GaN, As_N–Ca_Ga, charge 0, spin 1/2, about C3v symmetry, nucleus: Ga with 3 N at 1.91 to 1.95 Å and 1 As at 2.28 Å, 2.28 Å from the atom with the most spin, mean of 3 alike by DD-PBE0 on HSE06 geometries -> e²qQ/h for ⁶⁹Ga 19.6 MHz, Voronoi spin population of the atom 0.009 electrons